Calculated properties

With r²SCAN+rVV10, we obtain for CH3NH3F [R3m] a formation energy per atom of -0.64 eV per atom.
Calculations on BaMg4Au4 [P4_2/nmc] with r²SCAN yield a formation energy per atom of -0.59 eV per atom.
With r²SCAN, we obtain for HfIr2Zn [P4/mmm] a formation energy per atom of -0.77 eV per atom.
Calculations on LaGaSn [P3m1] with r²SCAN yield a formation energy per atom of -0.81 eV per atom.